Simulation summary

Q: What does rev-vdW-DF2//r²SCAN+rVV10 give for the reaction SiHCl3(g) → SiHCl2* + Cl* (dissociative adsorption) at the two atoms of one dimer (bare Si and bare Si) on Si(001)-(2×1):H with one Ga atom immediately below the reaction site, which is itself not part of the H coverage (2.36 nm² supercell) (remark: r2SCAN+rVV10 missed its lab check on barriers)?
A: The E$_a$ (relative to the adsorbed state) is 0.42 eV, the E$_{TS}$ relative to separated reactants is 0.06 eV, the activation energy for the back reaction is 1.77 eV and the overall barrier height, largest energy difference between any state and a later, higher one is 0.42 eV.

Q: What does scalar-relativistic LDA give for a two-atom system of uncharged As and Mo in free space (lowest-energy state found, classical scattering from the repulsive branch, as a function of c.m. collision energy) (remark: not checked against measurements)?
A: The σ$_{MT}$(E = 100 eV) is 4.43 Å², the σ$_{MT}$(E = 300 eV) is 2.77 Å², the σ$_{MT}$(E = 1000 eV) is 1.49 Å² and the σ$_{MT}$(E = 3000 eV) is 0.801 Å².

Task: estimate the scalar-relativistic LDA result for a two-atom system of uncharged Cu and Br in free space (pair energy minus the sum of the isolated-atom energies, lowest state found) (remark: not checked against measurements).
Answer: energy relative to the separated atoms at R = 0.25 Å 10310.7 eV, energy relative to the separated atoms at R = 0.3 Å 6798.4 eV, energy relative to the separated atoms at R = 0.35 Å 4482.8 eV, energy relative to the separated atoms at R = 0.4 Å 3079.9 eV, energy relative to the separated atoms at R = 0.45 Å 2205.6 eV and energy relative to the separated atoms at R = 0.5 Å 1609.1 eV

Q: What does r²SCAN+rVV10 give for wurtzite AlN alloyed with Li and Ta at 12.5% and 12.5% of the cation sites, respectively (stress-free, Al$_{36}$Li$_6$Ta$_6$N$_{48}$ SQS supercell, one configuration, monodomain) (remark: not checked against measurements; the gap is narrow, which makes responses unsure)?
A: The stiffness tensor element c$_{11}$ is 307 GPa, the stiffness tensor element c$_{12}$ is 140 GPa, the stiffness tensor element c$_{13}$ is 111 GPa, the stiffness tensor element c$_{33}$ is 203 GPa and the stiffness tensor element c$_{44}$ is 105 GPa.

Task: estimate the optB88-vdW//rev-vdW-DF2 result for the reaction Ti(N(CH3)2)2* + H* → Ti(N(CH3)2)* + HN(CH3)2* on Si-terminated TiSi(210) (axes b < c < a) (remark: the same calculation in rev-vdW-DF2 missed its lab check; a lower minimum lies just before the saddle; only an estimate, as no saddle converged).
Answer: activation energy E$_a$ (reference: reactants adsorbed separately) 1.31 eV

Task: estimate the ωB97M-V//ωB97X-D3(BJ) result for gas-phase ion-pair production with cation rearrangement (e⁻ + C$_6$F$_{14}$ → CF$_3$CF$_2$CFCF$_2$CF$_2$CF$_3$⁺ + F⁻ + e⁻) (parent molecule: perfluorohexane) (remark: not checked against measurements).
Answer: 0 K thermochemical limit for the reaction 10.72 eV

Task: estimate the harmonic transition-state theory on RPBE//rev-vdW-DF2 result for the ring-opening step C6(ring, ad) → C6(chain, ad) at the Ir(211) surface (chain-C6: a chain of bare carbon atoms, ring-C6: a ring of bare carbon atoms).
Answer: log10 of the forward rate constant in s⁻¹ at 200 °C 5.5, log10 of the forward rate constant in s⁻¹ at 300 °C 6.9, log10 of the forward rate constant in s⁻¹ at 400 °C 7.8 and 300 °C reverse rate constant, log10(k/s⁻¹) -4.3

Task: estimate the rev-vdW-DF2 result for the band of the As-H stretch of AsH bonded to three Ga (6 modes per cell) on GaAs(110) fully covered with Ga–OH and As–H groups (one adsorbate per top-layer Ga or As) (1.4 nm² surface cell).
Answer: average length of the bonds undergoing the stretching vibration 1.521 angstrom

Task: estimate the r2SCAN result for O_i in a-In-Ga-Zn-O (In:Ga:Zn = 10:1:1) (Fermi energy at the conduction band edge, ½O$_2$ reference, site relaxing to an O–O peroxide dimer in the 0 charge state, with Zn at 2.00 Å and In at 2.14 Å on one end, two In at 2.17 and 2.41 Å on the other) (remark: a learned potential made the glass; not checked against measurements, and a related check on crystals missed; a single hole may be bound too weakly; one site in one model; a lower form of another sort isn't counted).
Answer: charged-state formation energy (q = -1) 0.34 eV

Q: What does ωB97M-V//ωB97X-D3(BJ) give for the SiClBr$_2$⁺ + F dissociation pathway of isolated SiFClBr$_2$⁺ (remark: not checked against measurements)?
A: The energy change on dissociation at 0 K is 3.43 eV.

Q: What does RPBE//r²SCAN+rVV10 give for the reaction Cu* + HCl(g) + PEt3(g) → CuCl(PEt3)(g) + 0.5 H2(g) at the added Cu atom (originally bonded to 3 Cu) on Cu(111) with an adatom (1.37 nm² cell) (remark: not checked against measurements)?
A: The overall energy of reaction per atom etched is -1.31 eV.

Q: What does r²SCAN-D4//ωB97X-D3(BJ) give for the gas-phase ion-pair formation e⁻ + YH(OEt)2 → YH(OEt)⁺ + OEt⁻ + e⁻ (remark: not checked against measurements)?
A: The 0 K thermochemical limit for the reaction is 8.82 eV.

Task: estimate the RPBE ΔSCF on r²SCAN+rVV10 geometries result for a C atom (in C2H5S; bonded to 3 H and C) of reacted EtSH (split into C2H5S (on Mo) and H (on Mo)) on Mo(110)-(2×1) with 0.5 ML of O in threefold hollow sites (θ = 0.89 nm⁻²) (remark: its lab check passed, but had no case like this; other products may be lower; the hole is probably overscreened in this small cell).
Answer: E$_B$(C 1s) (E$_F$ = 0, calibrated to one experimental line) 285.04 eV

Task: estimate the rev-vdW-DF2 result for adsorbed MoO$_2$(HCl)N on β-phase Mo$_2$N(001) with a mixed Mo–N termination (remark: some starts fell apart, so it may be short-lived).
Answer: q$_{Bader}$(ads) -1.49 e, ΔWF on adsorption, 1.08 nm² per adsorbate -0.11 eV and highest harmonic vibrational frequency of the adsorbate 2798 cm-1

Q: What does PBEsol (partly with r²SCAN force constants) + T-matrix and Boltzmann transport give for As on Zn's site in wurtzite ZnO (space group P63mc) (charge +3, no free-carrier scattering, 1e20 defects/cm³) (remark: the same calculation in r2SCAN missed its lab check on dopants that give free carriers)?
A: The average defect scattering rate of 1.5 THz phonons from mass contrast alone is 0.024 ns⁻¹, the average defect scattering rate of 2 THz phonons from mass contrast alone is 0.10 ns⁻¹, the average defect scattering rate of 3 THz phonons from mass contrast alone is 1.3 ns⁻¹ and the average defect scattering rate of 4 THz phonons from mass contrast alone is 1.4 ns⁻¹.

Q: What does ωB97M-V//ωB97X-D3(BJ) give for the gas-phase dissociation WF4(NH2)⁺ → WF4⁺ + NH2 (remark: not checked against measurements)?
A: The energy change on dissociation at 0 K is 4.02 eV.